When B7N4P3 (space group R3m, No. 160) (+1.5% equibiaxial strain in (0001)) is calculated with PET-MAD-S 1.6 (machine-learned potential), the strain energy is 5.986 meV/atom and the avg. in-plane stress (+ = tension) is 7.447 GPa.

When CoMnTl2Br6 (space group P-3m1, No. 164) is calculated with DFT (PBE), the mass per unit volume is 5.454 g/cm3, the avg. NN distance rNN is 2.784 Å, the lattice parameter along the a axis is 7.459 Å, the lattice constant c is 6.332 Å and the average of the 2 shortest interatomic distances from the Br site is 2.629 Å.

When ottemannite tin sesquisulfide (space group Pnma, No. 62) (shear strain of +1.5% between the [010] and [001] directions) is calculated with rev-vdW-DF2, the harmonic mean of the directional hole effective masses is 0.719 m0, the strain energy is 0.310 meV/atom and the τ is 0.285 GPa.

We ran DFT (r2SCAN) on IrLaSi3 (space group I4mm, No. 107) (-3% biaxial (001) strain at constant perpendicular cell length) and found that its lowest zone-center optical phonon frequency (negative if imaginary) is 125.4 cm^-1.

We ran DFT (PBEsol) on a 2D slab of lead selenite (strained +0.75% along both in-plane axes) and found that its avg. NN distance rNN is 1.831 Å, its vertical distance between the top and bottom atoms is 2.564 Å, its shortest center-to-vertex distance in the Se coordination polyhedron is 1.678 Å and its longest Se–X distance (X = first-shell neighbor) is 1.746 Å.

When Hf2N2O (space group Cmc21) is calculated with vdW-DF, the heat of formation is -2.32 eV per atom.

We ran RPBE on TiBi2MgO6 (space group R3, No. 146) (+1.6% equibiaxial strain in (0001)) and found that its me* is 0.93 m0.

When ordered W0.75Mo0.25Se2 (space group Imm2, No. 44) (uniaxial strain ∥ [001]: +3%, transverse dimensions constant) is calculated with GFN1-xTB (tight binding), the me* is 0.84 m0.

When B2NP (space group R3m, No. 160) (uniaxially strained by +0.8% along [0001]) is calculated with DFT (PBEsol), the calculated band gap Eg is 0.00 eV.

We ran DFT (PBEsol) on Sr3SeTe2 (space group P-6m2, No. 187) and found that its bulk modulus is 38 GPa.

We ran DFT (PBE) on AlInMgO4 (space group R3m, No. 160) and found that its calculated Eg^dir is 2.679 eV.

We ran DFT (PBE) on ordered PdGe0.5Si0.5 (space group Pmn21, No. 31) (-0.75% equibiaxial strain in (001)) and found that its cell volume per atom is 15.9 Å³/atom.